Computed values

cubic indium phosphide (F-43m), complex of a C-on-P substitution and a vacant P site, charge 0, atom: In with 1 C at 2.18 Å and 2 P at 2.55 to 2.56 Å, 2.2 Å from the defect by HSE06 ΔSCF on r2SCAN geometries (remark: such values missed their lab check, which had only other elements; one k-point can split like atoms by about 0.3 eV) -> In 3d core-level shift (CLS) referenced to the ideal bulk crystal 0.30 eV
H* on Al/Ir-terminated IrAl(110) with 7.8 CH<sub>3</sub>* per nm², 1.02 nm² of surface per periodic cell by r2SCAN+rVV10//rev-vdW-DF2 (remark: the same calculation in rev-vdW-DF2 missed its lab check on clean surfaces) -> formation energy referenced to gas-phase H<sub>2</sub> -0.59 eV, change in adsorbate binding energy from the clean surface (positive = weakened, negative = strengthened) 0.14 eV